According to anisotropic Eliashberg theory in r²SCAN, Hf1 N4 Zr3 (#221) has a r2SCAN superconducting critical temperature from the anisotropic Eliashberg equations of 13.8 K.

According to r²SCAN+rVV10, Cd1 Se2 Zn1 (#115) has a compression modulus of 60 GPa.